Computed values

## zinc oxide (ZnO) (No. 216)
r2SCAN+rVV10 results
density: 5.76 g/cm³
energy above competing phases: 9 meV/atom
cohesive energy: 3.90 eV/atom
experiment: ZnO (hexagonal, P63mc): cohesive energy 724 kJ/mol (atomization energy at 0 K); ZnO (zincite, P63mc): density 5.6 g/cm³ (synthetic)